Relaxed structures from a DFT study of Re on Al's site in GaAl7N8 (Cm)

They can include metastable forms and reference structures, such as a clean host or a free molecule. Learned potentials proposed many of the starting structures, and made any amorphous part.

A periodic cell (Al55Ga8N64Re, charge -1, atomic moments summing to 4.1 μB), relaxed in r2SCAN:
128
Lattice="-10.0192 -6.2314 0.0014 10.0192 -6.2314 -0.0014 -0.0004 -6.2314 10.7936" pbc="T T T"
Ga -0.006 -12.459 0.009
Al 0 -9.353 0.007
Al -4.987 -6.237 0
N -1.896 -3.114 0.002
N 0.721 -10.873 0.761
Al -2.56 -10.901 0.873
Al 2.556 -10.911 0.894
Al -7.51 -7.783 0.907
N -4.382 -7.761 0.922
Al -2.492 -7.802 0.91
N 0.616 -7.817 0.917
Al 2.509 -7.793 0.905
N 5.636 -7.751 0.922
Al 7.527 -7.783 0.909
N -4.38 -4.706 0.919
Al -2.49 -4.67 0.904
Al 2.516 -4.679 0.909
N 5.569 -4.706 0.886
N 0.617 -4.642 0.919
N 0.618 -1.598 0.916
Al -4.972 -10.907 2.705
N -2.244 -10.892 2.694
Re -0.172 -10.928 2.724
N 3.145 -10.912 2.7
Al -10.014 -7.786 2.701
N -6.885 -7.794 2.687
Al -5.005 -7.782 2.699
N -1.905 -7.786 2.708
Al 0.004 -7.798 2.701
N 3.131 -7.781 2.687
Al 5.013 -7.794 2.698
N 8.112 -7.801 2.707
Al -4.986 -4.676 2.701
N -1.892 -4.67 2.697
Al 0.011 -4.673 2.7
N 3.125 -4.679 2.698
Al -2.534 -12.482 3.611
Al 2.545 -12.477 3.601
N 5.612 -9.351 3.599
Al 7.515 -9.351 3.593
Al -7.494 -9.348 3.589
N -4.463 -9.319 3.619
Al -2.565 -9.319 3.612
Al 2.568 -9.34 3.604
N 0.734 -9.202 3.644
N 5.592 -6.259 3.582
N -4.371 -6.229 3.564
Al -2.476 -6.227 3.598
N 0.59 -6.219 3.59
Al 2.498 -6.233 3.585
N 0.626 -3.132 3.552
N 0.713 -12.63 3.694
Ga 0.01 -15.566 5.388
N -1.918 -12.469 5.406
Al 0 -12.454 5.392
N 3.091 -12.461 5.411
Ga -0.007 -9.36 5.388
N -6.929 -9.343 5.406
Al -5.026 -9.339 5.408
N -1.97 -9.34 5.402
N 3.14 -9.35 5.415
Al 5.033 -9.349 5.405
N 8.067 -9.345 5.394
Ga -4.992 -6.228 5.406
N -1.897 -6.232 5.4
Al 0.016 -6.237 5.394
N 3.034 -6.234 5.399
Ga 4.984 -6.239 5.406
Al -2.498 -14.018 6.309
N 0.608 -13.984 6.337
Al 2.497 -14.015 6.304
Al -7.524 -10.901 6.306
N -4.41 -10.872 6.321
Al -2.511 -10.908 6.295
N 0.629 -10.939 6.331
Al 2.52 -10.903 6.302
N 5.649 -10.871 6.326
Al 7.54 -10.907 6.305
N -4.389 -7.821 6.328
Al -2.496 -7.785 6.31
N 0.609 -7.758 6.333
Al 2.498 -7.8 6.303
N 5.629 -7.822 6.326
N 0.606 -4.702 6.322
Al -5.008 -14.021 8.098
N -1.898 -14.016 8.101
Al 0.002 -14.019 8.1
N 3.114 -14.023 8.099
Al -10.011 -10.907 8.109
N -6.912 -10.901 8.102
Al -5.012 -10.903 8.101
N -1.896 -10.909 8.093
Al 0.005 -10.907 8.094
N 3.118 -10.902 8.101
Al 5.016 -10.903 8.096
N 8.124 -10.909 8.101
Al -5.008 -7.793 8.098
N -1.896 -7.787 8.101
Al 0.004 -7.786 8.097
N 3.114 -7.796 8.098
N 0.625 -6.242 8.948
Al -2.487 -15.576 8.991
N 0.59 -15.566 8.987
Al 2.492 -15.577 8.995
Al -7.502 -12.466 8.999
N -4.409 -12.462 8.991
Al -2.508 -12.462 8.987
N 0.621 -12.461 8.956
Al 2.516 -12.464 8.991
N 5.6 -12.466 8.987
Al 7.507 -12.465 8.985
N -4.375 -9.349 8.954
Al -2.481 -9.348 8.991
N 0.589 -9.349 8.991
Al 2.492 -9.348 8.987
N 5.634 -9.344 8.952
N -1.914 -15.582 10.785
N 3.086 -15.568 10.785
N -6.88 -12.478 10.789
N -1.953 -12.465 10.791
Ga 0.005 -12.464 10.792
N 3.097 -12.469 10.789
Al 4.997 -12.47 10.784
N 8.051 -12.46 10.78
Ga -4.996 -9.34 10.791
Al 0.014 -9.348 10.792
N 3.041 -9.345 10.785
Ga 4.989 -9.339 10.783

A periodic cell (Al55Ga8N64Re, charge +1, atomic moments summing to 0.9 μB), relaxed in r2SCAN with forces of up to 0.13 eV/Å left:
128
Lattice="-10.0192 -6.2314 0.0014 10.0192 -6.2314 -0.0014 -0.0004 -6.2314 10.7936" pbc="T T T"
N -1.903 -9.344 -0.001
N 3.105 -6.229 0.003
Al 5.014 -6.228 0.002
N -1.913 -3.119 0.003
Ga 5.005 -3.12 0
N 0.648 -10.891 0.806
Al -2.489 -10.897 0.902
Al 2.551 -10.911 0.851
Al -7.51 -7.794 0.905
N -4.396 -7.76 0.923
Al -2.512 -7.792 0.902
N 0.61 -7.827 0.926
Al 2.512 -7.78 0.903
N 5.619 -7.756 0.921
Al 7.504 -7.796 0.901
N -4.423 -4.706 0.931
Al -2.518 -4.671 0.908
Al 2.503 -4.677 0.905
N 5.636 -4.706 0.929
N 0.607 -4.643 0.925
N 0.608 -1.592 0.924
Al -5.008 -10.906 2.702
N -1.85 -10.898 2.705
N 3.014 -10.907 2.703
Al 4.983 -10.908 2.701
Re 0.25 -10.848 2.746
N -6.898 -7.802 2.697
Al -5.001 -7.797 2.697
N -1.909 -7.783 2.702
N 3.121 -7.766 2.697
Al 5.022 -7.773 2.696
N 8.105 -7.8 2.698
Al -0.03 -7.703 2.681
N -1.917 -4.669 2.703
Al -0.014 -4.667 2.7
N 3.114 -4.677 2.697
Al -0.03 -1.628 2.688
N 0.62 -12.584 3.641
Al -2.475 -12.465 3.607
Al 2.538 -12.514 3.62
Al -7.499 -9.357 3.598
N -4.405 -9.351 3.596
N 5.568 -9.352 3.596
Al 7.483 -9.352 3.596
Al -2.509 -9.34 3.6
Al 2.591 -9.294 3.627
N 0.659 -9.202 3.635
N -4.415 -6.225 3.562
Al -2.513 -6.223 3.603
N 0.59 -6.207 3.601
Al 2.495 -6.216 3.595
N 5.651 -6.224 3.558
N 0.624 -3.133 3.563
N -1.903 -12.465 5.406
Al -0.017 -12.489 5.445
N 3.054 -12.465 5.408
Ga 5.007 -12.462 5.411
N -6.912 -9.348 5.397
Al -5.006 -9.349 5.398
N -1.965 -9.343 5.402
N 3.11 -9.343 5.416
Al 5.018 -9.345 5.412
N 8.051 -9.348 5.392
N -1.914 -6.23 5.399
Al -0.005 -6.221 5.4
N 3.052 -6.23 5.392
Ga 5.007 -6.228 5.393
Ga -0.011 -3.121 5.396
Ga -0.038 -9.322 5.484
Al -2.511 -14.021 6.308
N 0.614 -14.002 6.33
Al 2.508 -14.032 6.311
Al -7.515 -10.9 6.304
N -4.4 -10.872 6.321
Al -2.515 -10.91 6.309
N 0.612 -10.94 6.311
Al 2.511 -10.903 6.308
N 5.621 -10.872 6.325
Al 7.513 -10.907 6.309
N -4.403 -7.822 6.322
Al -2.517 -7.778 6.31
Al 2.511 -7.782 6.313
N 5.62 -7.818 6.32
N 0.614 -7.74 6.333
N 0.609 -4.704 6.321
Al -5.01 -14.021 8.101
N -1.902 -14.019 8.099
Al -0.004 -14.02 8.101
N 3.109 -14.023 8.099
Al 5.006 -14.024 8.099
N -6.911 -10.902 8.099
Al -5.011 -10.904 8.099
N -1.899 -10.91 8.096
Al -0.003 -10.91 8.104
N 3.104 -10.902 8.098
Al 5.005 -10.903 8.102
N 8.12 -10.91 8.101
N -1.903 -7.784 8.099
Al -0.005 -7.786 8.105
N 3.11 -7.797 8.1
Al -0.001 -4.675 8.096
N 0.628 -6.235 8.948
Al -2.499 -15.58 8.989
N 0.593 -15.576 8.983
Al 2.496 -15.576 8.981
Al -7.495 -12.467 8.988
N -4.42 -12.463 8.994
Al -2.519 -12.464 8.988
N 0.622 -12.464 8.957
Al 2.521 -12.463 8.995
N 5.593 -12.463 8.993
Al 7.492 -12.462 8.985
N -4.387 -9.348 8.956
Al -2.493 -9.349 8.991
N 0.586 -9.349 8.993
Al 2.494 -9.349 8.991
N 5.628 -9.347 8.958
Ga -0.038 -6.276 10.748
Al -0.016 -15.552 10.755
N 3.056 -15.568 10.784
Ga 5.01 -15.57 10.784
N -6.905 -12.477 10.789
Al -5.001 -12.472 10.79
N -1.967 -12.462 10.792
Ga -0.013 -12.456 10.786
N 8.049 -12.466 10.79
Al -0.006 -9.356 10.791
N 3.049 -9.351 10.791

A periodic cell (Al55Ga8N64Re, charge +3, atomic moments summing to 0.9 μB), relaxed in r2SCAN:
128
Lattice="-10.0192 -6.2314 0.0014 10.0192 -6.2314 -0.0014 -0.0004 -6.2314 10.7936" pbc="T T T"
N -1.897 -9.346 0.005
N -1.959 -6.231 0
N 3.107 -6.227 0.005
N -1.9 -3.113 0.006
N 3.054 -3.122 0
Al -2.531 -10.904 0.822
Al 2.631 -10.911 0.874
N 0.637 -10.834 0.916
Al -7.492 -7.799 0.9
N -4.399 -7.762 0.924
Al -2.517 -7.783 0.9
N 0.615 -7.814 0.925
Al 2.515 -7.773 0.9
N 5.624 -7.751 0.922
Al 7.504 -7.803 0.899
N -4.413 -4.703 0.922
Al -2.509 -4.669 0.903
Al 2.506 -4.677 0.907
N 5.634 -4.706 0.933
N 0.612 -4.638 0.932
N 0.624 -1.584 0.926
N -1.82 -10.907 2.698
Re 0.082 -10.917 2.7
N 3.08 -10.915 2.703
N -6.91 -7.799 2.702
Al -5.001 -7.798 2.695
N -1.899 -7.796 2.701
N 3.112 -7.777 2.699
Al 5.016 -7.778 2.693
N 8.125 -7.797 2.701
Al -0.026 -7.703 2.666
Al -4.984 -4.678 2.701
N -1.909 -4.673 2.702
Al -0.006 -4.674 2.704
N 3.111 -4.679 2.701
Al 4.997 -4.675 2.7
Al -0.021 -1.656 2.666
N 0.657 -9.336 3.537
Al -2.52 -12.541 3.645
N 0.577 -12.477 3.619
Al 2.623 -12.493 3.611
Al -7.495 -9.363 3.607
N -4.406 -9.357 3.597
Al 7.493 -9.365 3.602
Al -2.539 -9.283 3.636
Al 2.644 -9.324 3.615
N 5.582 -9.344 3.597
N -4.405 -6.238 3.566
Al -2.504 -6.221 3.607
N 0.594 -6.228 3.603
Al 2.5 -6.221 3.599
N 5.646 -6.221 3.558
N 0.627 -3.124 3.571
Ga -5.017 -12.457 5.409
N -1.894 -12.461 5.403
N 3.048 -12.466 5.405
Ga 5.02 -12.465 5.418
Al -5.013 -9.351 5.408
N -6.911 -9.349 5.399
N -1.943 -9.349 5.396
N 3.113 -9.348 5.409
Al 5.029 -9.346 5.415
N 8.057 -9.347 5.395
N -1.906 -6.234 5.399
Al -0.003 -6.221 5.401
N 3.057 -6.23 5.392
Ga -0.012 -3.128 5.407
Al -0.018 -12.474 5.508
Ga -0.028 -9.334 5.511
Al -2.508 -14.03 6.32
N 0.623 -14.001 6.322
Al 2.52 -14.036 6.314
Al -7.507 -10.902 6.307
N -4.393 -10.871 6.321
Al -2.516 -10.909 6.32
N 0.626 -10.932 6.322
Al 2.529 -10.901 6.32
N 5.624 -10.874 6.326
Al 7.517 -10.91 6.309
N -4.393 -7.828 6.322
Al -2.509 -7.774 6.317
Al 2.53 -7.783 6.31
N 5.626 -7.815 6.32
N 0.629 -7.748 6.314
N 0.617 -4.708 6.321
Al -5.004 -14.021 8.102
N -1.889 -14.016 8.101
Al 0.006 -14.017 8.102
N 3.115 -14.022 8.1
Al -10.019 -10.901 8.091
N -6.903 -10.899 8.098
Al -5.004 -10.902 8.101
N -1.888 -10.908 8.096
Al 0.007 -10.904 8.122
N 3.114 -10.902 8.103
Al 5.013 -10.903 8.105
N 8.126 -10.909 8.101
Al -5.006 -7.791 8.104
N -1.885 -7.784 8.098
Al 0.01 -7.787 8.1
N 3.115 -7.795 8.098
Al -2.495 -15.576 8.978
N 0.601 -15.58 8.989
Al 2.51 -15.577 8.979
Al -7.474 -12.462 8.983
N -4.414 -12.462 8.992
Al -2.513 -12.461 8.989
N 0.631 -12.464 8.958
Al 2.529 -12.462 8.995
N 5.605 -12.463 8.999
Al 7.498 -12.465 8.97
N -4.377 -9.346 8.957
Al -2.484 -9.347 8.993
N 0.598 -9.34 8.995
Al 2.506 -9.348 8.991
N 5.637 -9.347 8.96
N 0.642 -6.221 8.954
Al -0.02 -15.492 10.734
Ga -0.026 -6.322 10.723
N 3.049 -15.57 10.79
N -6.907 -12.473 10.793
Al -4.988 -12.471 10.784
Al 5.005 -12.463 10.791
N 8.078 -12.464 10.79
Ga -0.008 -12.44 10.782
Al 0.005 -9.363 10.786
Ga -4.999 -9.336 10.78
Ga 5.001 -9.346 10.785

A periodic cell (Al55Ga8N64Re, charge -2), relaxed in r2SCAN:
128
Lattice="-10.0192 -6.2314 0.0014 10.0192 -6.2314 -0.0014 -0.0004 -6.2314 10.7936" pbc="T T T"
N -6.872 -6.235 0
Al -4.981 -6.23 0.004
Ga 0.019 -6.234 0.007
Ga -4.99 -3.113 0.003
N -1.882 -3.118 0.001
Al 0.029 -3.11 0.007
Ga 0.005 -12.419 0.065
Al 0.005 -9.382 0.063
Al -2.519 -10.902 0.815
N 5.587 -4.704 0.844
N 0.715 -10.871 0.897
Al 2.541 -10.91 0.931
Al -7.505 -7.772 0.912
N -4.375 -7.754 0.924
Al -2.482 -7.792 0.911
N 0.626 -7.818 0.918
Al 2.514 -7.799 0.912
N 5.643 -7.754 0.923
Al 7.539 -7.789 0.909
N -4.358 -4.704 0.921
Al -2.469 -4.668 0.908
Al 2.553 -4.676 0.923
N 0.645 -4.64 0.924
N 0.627 -1.59 0.917
Al 0.023 -13.955 2.702
Al -4.83 -10.904 2.707
N -2.525 -10.89 2.702
Re -0.641 -10.897 2.701
N 3.19 -10.911 2.701
Al 0.021 -7.855 2.705
N -6.876 -7.777 2.691
Al -4.996 -7.768 2.705
N 3.142 -7.794 2.691
Al 5.024 -7.806 2.703
N 8.124 -7.841 2.702
N -1.894 -7.741 2.704
Al -4.965 -4.676 2.704
N -1.866 -4.668 2.701
Al 0.038 -4.672 2.705
N 3.188 -4.677 2.704
N 0.652 -3.109 3.548
Al -2.494 -12.537 3.644
N 0.696 -12.503 3.624
Al 2.521 -12.443 3.584
Al 2.554 -9.37 3.588
N 5.633 -9.358 3.605
Al 7.532 -9.364 3.597
Al -7.459 -9.345 3.585
N -4.445 -9.278 3.644
Al -2.523 -9.261 3.647
N 0.727 -9.323 3.576
N 5.611 -6.297 3.606
N -4.35 -6.22 3.569
Al -2.46 -6.21 3.602
N 0.619 -6.237 3.589
Al 2.535 -6.231 3.581
Al 0.007 -12.421 5.337
Ga 0.004 -9.385 5.326
N -1.914 -12.483 5.448
N 3.09 -12.457 5.403
Ga -9.994 -9.329 5.384
N -6.918 -9.341 5.413
Al -5.015 -9.332 5.416
N -1.964 -9.323 5.445
N 3.144 -9.35 5.408
Al 5.037 -9.349 5.402
N 8.081 -9.348 5.399
Ga -4.993 -6.226 5.4
N -1.881 -6.226 5.405
Al 0.035 -6.243 5.391
N 3.046 -6.233 5.407
Ga 4.996 -6.242 5.414
Al -2.491 -14.027 6.322
N 0.612 -13.968 6.322
Al 2.5 -14.008 6.297
Al -7.514 -10.899 6.31
N -4.401 -10.869 6.327
Al -2.501 -10.905 6.305
N 0.626 -10.935 6.328
Al 2.513 -10.9 6.294
N 5.653 -10.87 6.325
Al 7.544 -10.906 6.303
N -4.384 -7.811 6.336
Al -2.489 -7.772 6.323
N 0.615 -7.771 6.322
Al 2.5 -7.804 6.298
N 5.634 -7.829 6.335
N 0.616 -4.702 6.325
Al -5.009 -14.02 8.1
N -1.887 -14.014 8.103
Al 0.013 -14.019 8.1
N 3.111 -14.027 8.099
Al -10.005 -10.907 8.116
N -6.902 -10.9 8.106
Al -5.003 -10.901 8.104
N -1.892 -10.908 8.103
Al 0.009 -10.905 8.089
N 3.118 -10.9 8.098
Al 5.017 -10.902 8.094
N 8.128 -10.908 8.096
Al -5.009 -7.793 8.099
N -1.886 -7.785 8.103
Al 0.015 -7.783 8.099
N 3.113 -7.79 8.099
N 5.637 -9.342 8.943
Al -2.483 -15.569 8.977
N 0.594 -15.574 9.008
Al 2.493 -15.58 9.006
Al -7.501 -12.461 9.009
N -4.403 -12.462 8.993
Al -2.497 -12.462 8.992
N 0.63 -12.458 8.957
Al 2.522 -12.463 8.993
N 5.602 -12.467 8.979
Al 7.511 -12.47 8.972
N -4.369 -9.345 8.956
Al -2.47 -9.345 8.996
N 0.597 -9.35 8.993
Al 2.497 -9.345 8.989
N 0.629 -6.234 8.967
N 8.055 -12.487 10.748
N -1.913 -15.553 10.754
N 3.091 -15.576 10.791
N -1.94 -12.459 10.791
N 3.105 -12.474 10.79
Al 5.006 -12.473 10.78
N 3.049 -9.337 10.786
Ga 4.999 -9.332 10.779

A periodic cell (Al27Ga4N32Re, charge -2), relaxed in r2SCAN with forces of up to 0.27 eV/Å left:
64
Lattice="-5.0094 -6.2314 -5.3961 5.0094 -6.2314 5.3961 -5.0098 -6.2314 5.3975" pbc="T T T"
Al -5.07 -7.81 -2.788
N -4.397 -9.351 -1.886
Al -2.497 -9.303 -1.836
Al -2.288 -6.232 -1.811
Al -2.496 -3.126 -1.833
N -4.109 -6.602 -1.583
N -6.903 -12.446 -0.008
N -6.949 -9.33 -0.011
Ga -5.001 -9.309 -0.032
N -1.922 -9.296 -0.043
Al -0.014 -9.315 -0.005
N -1.866 -6.206 0.015
N -1.891 -3.121 -0.025
Ga -0.012 -12.416 0.105
N 0.638 -10.793 0.834
Al -7.521 -10.889 0.912
N -4.386 -10.917 0.85
Al -2.488 -10.868 0.866
Al -2.509 -7.755 0.889
N 0.611 -7.799 0.903
Al -2.482 -4.663 0.902
N 0.622 -4.619 0.908
N 0.649 -1.626 0.868
N -4.406 -7.736 0.95
N -2.017 -10.795 2.622
N -1.955 -14.098 2.653
N -6.819 -14.022 2.657
Al -4.923 -14.015 2.657
N -6.801 -10.884 2.673
Al -4.891 -10.889 2.66
Al -5.005 -7.767 2.721
Al -0.009 -7.776 2.671
N -1.906 -7.743 2.687
N -1.893 -4.668 2.703
Al 0 -4.669 2.681
Re 0.162 -11.405 2.974
N -4.309 -12.457 3.527
Al -2.269 -12.402 3.542
N 0.654 -9.249 3.513
N -4.417 -15.56 3.598
Al -2.529 -15.589 3.595
N -4.402 -9.319 3.583
Al -2.491 -9.316 3.564
N -4.399 -6.216 3.587
Al -2.51 -6.212 3.599
N 0.599 -6.212 3.562
Al 2.502 -6.223 3.573
Ga -0.002 -9.424 5.288
Ga -4.927 -12.446 5.362
Al -4.995 -9.348 5.357
N -1.951 -9.34 5.377
Al 0.015 -6.23 5.364
N 3.041 -6.224 5.373
N -1.954 -12.472 5.464
Al -0.053 -12.408 5.459
Al -2.517 -14.027 6.312
Al -2.503 -10.887 6.296
Al -2.471 -7.778 6.283
N 0.612 -7.769 6.26
Al 2.485 -7.798 6.26
N 0.645 -10.922 6.384
N -1.887 -14.009 8.096
N -1.9 -10.885 8.096
Al 0.001 -10.889 8.135

A periodic cell (Al27Ga4N32Re, charge +4), relaxed in HSE06 with forces of up to 0.16 eV/Å left:
64
Lattice="-5.0094 -6.2314 -5.3961 5.0094 -6.2314 5.3961 -5.0098 -6.2314 5.3975" pbc="T T T"
Al -5.043 -7.896 -2.745
Al -7.523 -9.37 -1.808
Al -2.487 -9.35 -1.82
N -4.38 -9.343 -1.824
N -4.429 -6.178 -1.836
Al -2.369 -6.247 -1.795
Al -2.346 -3.101 -1.787
N -6.98 -9.348 -0.001
Ga -5.022 -9.338 -0.009
N -1.899 -9.344 -0.001
N -1.961 -6.233 0
Ga -0.004 -6.209 0.009
N -1.905 -3.112 0.006
Al 0.007 -3.14 0.012
Al -2.552 -10.896 0.772
Al -7.37 -10.911 0.889
N -4.402 -10.934 0.921
N -4.398 -7.766 0.912
Al -2.512 -7.79 0.899
N 0.613 -7.818 0.92
Al -2.49 -4.67 0.914
N 0.608 -4.646 0.929
N 0.616 -1.588 0.918
N 0.59 -10.874 0.983
N -6.905 -14.016 2.699
Al -5 -14.019 2.694
N -1.898 -14.025 2.699
N -6.917 -10.907 2.703
Al -4.988 -10.906 2.698
N -1.784 -10.895 2.697
Re 0.031 -10.897 2.697
Al -5.003 -7.786 2.686
N -1.901 -7.79 2.697
Al -0.035 -7.685 2.65
N -1.893 -4.668 2.699
Al 0.001 -4.671 2.708
N 0.601 -9.397 3.527
N -4.415 -15.579 3.591
N -4.386 -12.456 3.56
N -4.421 -9.349 3.595
N -4.38 -6.228 3.556
Al -2.484 -6.208 3.592
N 0.596 -6.235 3.604
Al 2.493 -6.226 3.572
Al -2.535 -12.573 3.662
Al -2.562 -9.233 3.653
Al -5.04 -15.478 5.33
Ga -5.062 -6.358 5.31
N -1.901 -12.464 5.402
N -1.959 -9.347 5.398
N -1.91 -6.234 5.397
Al 0.001 -6.239 5.39
N 3.055 -6.233 5.393
Al -0.032 -12.466 5.513
Ga -0.054 -9.345 5.54
Al -2.503 -14.029 6.312
Al -2.521 -10.911 6.316
N 0.618 -10.934 6.318
Al -2.501 -7.773 6.311
N 0.614 -7.757 6.308
Al 2.498 -7.797 6.298
N -1.901 -14.018 8.099
N -1.899 -10.909 8.095
Al -0.007 -10.905 8.111

A periodic cell (Al27Ga4N32Re, charge +3, net moment 1 μB), relaxed in HSE06:
64
Lattice="-5.0094 -6.2314 -5.3961 5.0094 -6.2314 5.3961 -5.0098 -6.2314 5.3975" pbc="T T T"
Al -5.044 -7.883 -2.74
Al -2.493 -9.354 -1.814
N -4.387 -9.349 -1.829
Al -2.409 -6.253 -1.793
N -4.456 -6.236 -1.808
Al -2.388 -3.096 -1.788
N -6.977 -9.346 -0.005
Ga -5.023 -9.343 -0.008
N -1.911 -9.347 0.001
N -1.967 -6.234 -0.001
Ga -0.009 -6.212 0.001
N -1.906 -3.113 0.006
Al 0.003 -3.131 0.005
Al -2.539 -10.903 0.822
Al -7.414 -10.911 0.882
N -4.406 -10.935 0.922
N 0.62 -10.846 0.94
N -4.403 -7.768 0.917
Al -2.516 -7.793 0.901
N 0.604 -7.813 0.913
Al -2.497 -4.669 0.91
N 0.605 -4.643 0.922
N 0.611 -1.583 0.913
N -6.912 -14.019 2.698
Al -5.005 -14.019 2.691
N -1.907 -14.026 2.697
N -6.942 -10.911 2.704
Al -5.008 -10.906 2.696
N -1.83 -10.901 2.7
Re 0.053 -10.909 2.708
Al -5.007 -7.786 2.692
N -1.911 -7.794 2.697
Al -0.037 -7.703 2.657
N -1.901 -4.67 2.697
Al -0.004 -4.672 2.702
N 0.625 -9.342 3.516
N -4.421 -15.576 3.587
Al -2.519 -15.594 3.588
N -4.392 -12.456 3.554
Al -2.528 -12.539 3.64
N -4.426 -9.352 3.592
Al -2.55 -9.279 3.634
N -4.386 -6.224 3.556
Al -2.489 -6.217 3.591
N 0.591 -6.23 3.598
Al 2.491 -6.225 3.575
Al -5.042 -15.502 5.341
Ga -5.052 -6.316 5.33
N -1.91 -12.464 5.401
N -1.959 -9.347 5.395
N -1.908 -6.235 5.394
Al -0.001 -6.234 5.388
N 3.053 -6.231 5.391
Al -0.032 -12.471 5.493
Ga -0.044 -9.341 5.497
Al -2.511 -14.026 6.307
Al -2.521 -10.91 6.311
N 0.612 -10.931 6.31
Al -2.504 -7.776 6.304
N 0.611 -7.757 6.304
Al 2.499 -7.795 6.296
N -1.902 -14.015 8.097
N -1.902 -10.908 8.092
Al -0.009 -10.902 8.103

A periodic cell (Al27Ga4N32Re, charge +2, net moment 2 μB), relaxed in HSE06:
64
Lattice="-5.0094 -6.2314 -5.3961 5.0094 -6.2314 5.3961 -5.0098 -6.2314 5.3975" pbc="T T T"
Al -5.031 -7.859 -2.718
N -4.381 -9.353 -1.83
Al -2.486 -9.354 -1.811
N -4.406 -6.272 -1.778
Al -2.439 -6.263 -1.786
Al -2.412 -3.086 -1.782
N -6.966 -9.343 -0.006
Ga -5.014 -9.345 -0.005
N -1.906 -9.347 0
N -1.952 -6.234 0.007
Ga -0.001 -6.219 0.004
N -1.898 -3.113 0.011
Al -7.439 -10.909 0.873
N -4.405 -10.934 0.928
Al -2.524 -10.9 0.858
N 0.621 -10.875 0.873
N -4.394 -7.77 0.922
Al -2.505 -7.794 0.905
N 0.61 -7.821 0.919
Al -2.496 -4.67 0.91
N 0.611 -4.645 0.925
N 0.611 -1.582 0.92
N -6.902 -14.024 2.698
Al -5.001 -14.017 2.697
N -1.902 -14.023 2.701
N -6.964 -10.909 2.704
Al -5.018 -10.907 2.702
N -1.863 -10.901 2.7
Re 0.099 -10.896 2.701
Al -5.002 -7.789 2.695
N -1.903 -7.794 2.701
Al -0.022 -7.721 2.675
N -1.898 -4.67 2.701
Al 0 -4.671 2.702
N -4.415 -15.578 3.585
Al -2.513 -15.586 3.587
N -4.391 -12.456 3.559
Al -2.509 -12.501 3.62
N -4.426 -9.353 3.596
Al -2.535 -9.308 3.614
N 0.636 -9.302 3.584
N -4.382 -6.231 3.551
Al -2.486 -6.224 3.592
N 0.595 -6.225 3.6
Al 2.496 -6.223 3.581
Al -5.03 -15.522 5.349
Ga -5.044 -6.294 5.34
N -1.907 -12.464 5.4
Al -5 -9.357 5.407
N -1.963 -9.347 5.396
N -1.901 -6.236 5.395
Al 0.007 -6.232 5.395
N 3.049 -6.231 5.392
Al -0.02 -12.477 5.468
Ga -0.036 -9.334 5.475
Al -2.504 -14.023 6.305
Al -2.511 -10.91 6.309
N 0.613 -10.934 6.309
Al -2.504 -7.78 6.304
N 0.616 -7.753 6.316
Al 2.505 -7.792 6.302
N -1.895 -14.01 8.096
N -1.895 -10.909 8.094
Al 0 -10.906 8.098

A periodic cell (Al27Ga4N32Re, charge +1, net moment 1 μB), relaxed in HSE06:
64
Lattice="-5.0094 -6.2314 -5.3961 5.0094 -6.2314 5.3961 -5.0098 -6.2314 5.3975" pbc="T T T"
Al -5.045 -7.85 -2.714
N -4.389 -9.362 -1.839
Al -2.494 -9.357 -1.813
N -4.399 -6.34 -1.763
Al -2.48 -6.281 -1.78
Al -2.43 -3.068 -1.775
N -6.962 -9.341 -0.011
Ga -5.013 -9.349 -0.009
N -1.918 -9.347 -0.006
N -1.951 -6.235 0.007
N -1.898 -3.113 0.014
N 0.629 -10.892 0.815
Al -7.484 -10.91 0.852
N -4.409 -10.934 0.928
Al -2.502 -10.898 0.901
N -4.4 -7.772 0.922
Al -2.511 -7.797 0.903
N 0.602 -7.829 0.916
Al -2.505 -4.673 0.902
N 0.606 -4.648 0.919
N 0.599 -1.581 0.916
N -6.902 -14.029 2.693
Al -5.004 -14.015 2.699
N -1.919 -14.024 2.698
N -7.016 -10.908 2.702
Al -5.036 -10.91 2.698
N -1.857 -10.9 2.699
Al -5.003 -7.79 2.692
N -1.917 -7.793 2.699
Al -0.037 -7.714 2.673
N -1.911 -4.67 2.697
Al -0.011 -4.668 2.695
Re 0.243 -10.852 2.751
N -4.39 -6.236 3.545
N -4.423 -15.579 3.58
Al -2.524 -15.58 3.586
N -4.397 -12.454 3.556
Al -2.488 -12.461 3.599
N -4.436 -9.358 3.591
Al -2.522 -9.348 3.592
N 0.645 -9.217 3.623
Al -2.498 -6.229 3.591
N 0.586 -6.213 3.592
Al 2.487 -6.22 3.581
Ga 4.962 -6.268 5.348
Al -5.037 -15.558 5.358
Ga -5.012 -12.459 5.393
N -1.917 -12.467 5.401
Al -0.027 -12.487 5.437
Al -5 -9.354 5.403
N -1.979 -9.345 5.396
N -1.898 -6.24 5.389
Al 0.007 -6.229 5.393
N 3.029 -6.234 5.388
Ga -0.051 -9.329 5.47
Al -2.511 -14.025 6.298
Al -2.515 -10.912 6.302
N 0.603 -10.938 6.299
Al -2.515 -7.778 6.301
N 0.608 -7.75 6.321
Al 2.496 -7.791 6.303
N -1.895 -14.005 8.09
N -1.9 -10.91 8.089
Al -0.004 -10.91 8.092
